Computed values

| Compound | Symmetry | Theory | Remark | top zone-centre optical mode [cm⁻¹] |
|---|---|---|---|---|
| orthorhombic Ga4AlP4As | Imm2, No. 44 | DFT (PBEsol) | without LO-TO splitting | 433 |
| orthorhombic Pb3S2Se | Immm, No. 71 | r2SCAN+rVV10 | without LO-TO splitting | 207 |
| Zn3SSeTe | P3m1 | DFT (PBEsol) | without LO-TO splitting | 304 |
| monoclinic Li2LuBiS4 | C2/m, No. 12 | PET-MAD-S 1.6 (machine-learned potential) | without LO-TO splitting | 275 |
| orthorhombic Ca2PdCd | Amm2, No. 38 | PET-OMat-S (machine-learned potential) | without LO-TO splitting | 194 |
| MnCoNi2 | Pmmm | PET-OMat-S (machine-learned potential) | without LO-TO splitting | 268 |
| orthorhombic Nb2MoN3 | Cmcm, No. 63 | PET-MAD-S 1.6 (machine-learned potential) | without LO-TO splitting | 638 |
| monoclinic Pt3Pd2 | C2/m, No. 12 | MACE-MPA-0 (machine-learned potential) | without LO-TO splitting | 186 |
| trigonal MnZnSe2 | P-3m1, No. 164 | MACE-MPA-0 (machine-learned potential) | without LO-TO splitting | 171 |
| orthorhombic Ta2NbSi6 | C222, No. 21 | SevenNet-0 (machine-learned potential) | without LO-TO splitting | 366 |
| monoclinic NiCr2Te4 | C2/m, No. 12 | MACE-MPA-0 (machine-learned potential) | without LO-TO splitting | 206 |
| Hf4CN3 | C2/m | DFT (PBEsol) | without LO-TO splitting | 638 |
| cubic CoCu3 | Pm-3m, No. 221 | MEAM (force field) | without LO-TO splitting | 223 |
| orthorhombic YSc2N3 | Immm, No. 71 | DFT (PBEsol) | without LO-TO splitting | 547 |
| CoAg2Cu | P4mm | MACE-MPA-0 (machine-learned potential) | without LO-TO splitting | 196 |
| orthorhombic MgInAl2Si2 | Pmn2_1, No. 31 | PET-MAD-S 1.6 (machine-learned potential) | without LO-TO splitting | 356 |
| Hg2SSe | P3m1 | DFT (PBEsol) | without LO-TO splitting | 244 |
| orthorhombic RuNiGe2 | Pmn2_1, No. 31 | DFT (PBEsol) | without LO-TO splitting | 311 |
| monoclinic Hg2As3I | C2/c, No. 15 | PET-OMat-S (machine-learned potential) | without LO-TO splitting | 236 |
| Cu2WP2Cl2 | Fmm2 | SevenNet-0+D3(BJ) (machine-learned potential) | without LO-TO splitting | 528 |
| CuInTe2 | P3m1 | PET-MAD-S 1.6 (machine-learned potential) | without LO-TO splitting | 195 |
| orthorhombic ScIn2N3 | Cmc2_1, No. 36 | PET-OMat-S+D3(BJ) (machine-learned potential) | without LO-TO splitting | 592 |
| orthorhombic Ta3Ge4Si2 | C222, No. 21 | PET-OMAD-S (machine-learned potential) | without LO-TO splitting | 370 |
| orthorhombic MgHg3ZnTe5 | Imm2, No. 44 | PET-OMat-S (machine-learned potential) | without LO-TO splitting | 257 |
| hexagonal CrMoCN | P-6m2, No. 187 | DFT (PBEsol) | without LO-TO splitting | 723 |
| rhombohedral TiAlC2 | R-3m, No. 166 | PET-OMAD-S (machine-learned potential) | without LO-TO splitting | 720 |
| hexagonal TiSiC2 | P6_3mc, No. 186 | DFT (PBE) | without LO-TO splitting | 781 |
| monoclinic SnGeS2Se2 | Pm, No. 6 | MACE-MPA-0+D3(BJ) (machine-learned potential) | without LO-TO splitting | 316 |
| CaCuAlSb2 | P3m1 | DFT (PBEsol) | without LO-TO splitting | 314 |
| monoclinic ordered Mg0.5Zn0.5Cl2 | P2/m, No. 10 | PBE+D3(BJ) | without LO-TO splitting | 330 |
| MgCd4SSe4 | Imm2 | PET-OMAD-S (machine-learned potential) | without LO-TO splitting | 324 |
| monoclinic Sc2In3AlN6 | C2/m, No. 12 | PET-OMAD-S (machine-learned potential) | without LO-TO splitting | 591 |